Calculated properties

With PBE, we obtain for a 2D slab of AlGa₅Te₃Se₃ (remark: doubtful: the cell and its end members may not have kept one structure) an energy of mixing from Al2TeSe and Ga2TeSe as such sheets of 5.381 meV/atom. With r2SCAN, we obtain for a 2D slab of AlGaTeSe (remark: doubtful: it includes the strain energy of another functional's geometry) an energy of mixing from Al2TeSe and Ga2TeSe as such sheets of -15.18 meV/atom. With vdW-DF2, we obtain for a 2D slab of Al₃GaTe₂Se₂ (remark: doubtful: it includes the strain energy of another functional's geometry) an energy of mixing from Al2TeSe and Ga2TeSe as such sheets of 8.541 meV/atom. With PBEsol, we obtain for a 2D slab of AlGa₃Te₂Se₂ an energy of mixing from Al2TeSe and Ga2TeSe as such sheets of 10.82 meV/atom.